DFT results

Crystal, Symmetry, Case, Method, Remark, Average electron effective mass [m_e]
ordered Sn₀.₅Si₄.₅C, P3, (0001) in-plane biaxial strain of -1%, DFT (PBE), -, 0.31
ordered Si₀.₆₂₅Ge₀.₃₇₅, P4̄3m, (111) in-plane biaxial strain of +2.4%, DFT (PBE), -, 0.13
ordered W₀.₅Mo₀.₅S₂, -, "ultrathin sheet, -1% in-plane uniaxial strain perpendicular to the shortest lattice vector", DFT (PBEsol), doubtful, 0.46
ordered Sn₀.₅Si₀.₅O₂, Cc, -, PBE+D3(BJ), -, 0.75
half-Heusler LiCdP, F-43m, -, DFT (PBEsol), -, 0.07
RbMg₄ScAs₄, P2/m, (001) in-plane biaxial strain of +3%, r2SCAN+rVV10, -, 0.51
Mo2S3Se, -, sheet, DFT (PBE), -, 0.50
Ga₃B₃N₅As, Cm, +0.8% uniaxial strain parallel to [100], DFT (PBEsol), -, 0.39
ScGa2AlN4, P-42m, -, DFT (PBE), -, 0.26
HfSn2SiO8, Pm, -, DFT (PBE), -, 0.32
MgTa2O6, P42/mnm, "+1.6% uniaxial strain along [001], other dimensions held", DFT (PBEsol), "doubtful: the k-points may have missed a band edge, or a crossing of bands", 1.34
BN, F-43m, -, MS2, -, 0.37
CaZn3O4, I-42m, -, DFT (r2SCAN), -, 0.28
Li2TaNbO6, R3, at 6 GPa, DFT (PBEsol), doubtful, 1.40
cotunnite (PbCl2), Pnma, -, DFT (PBE), -, 1.09
ordered AlP₀.₂₅As₀.₇₅, Cm, -, GLLB-SC, doubtful, 0.39
ordered AlSe₀.₆₂₅S₀.₃₇₅, P3m1, in the Ga₈Se₅S₃ lattice, PBE+D3(BJ), -, 0.49
HfTiSi2O8, Pmmm, -, DFT (PBEsol), -, 0.81
AlIn₂Ga₃N₆, Cm, +1% uniaxial strain parallel to [100], DFT (LDA), -, 0.15
In₄GaAlN₆, P3m1, -1% uniaxial strain parallel to [112̄0], DFT (LDA), -, 0.07
molybdenum(IV) sulfide, -, "ultrathin sheet, +1.2% equibiaxial in-plane strain", non-SCC DFTB+LJ (tight binding), -, 0.57
InAl4P2As3, R3m, "+2% uniaxial strain along [0001], other dimensions held", PBE+D3(BJ), -, 0.36
Li₂VNbO₆, R3, in the Li₂TaNbO₆ lattice, DFT (PBE), doubtful, 2.15
Sr₂HfGeO₆, Fm3̄m, -, DFT (PBE), -, 0.37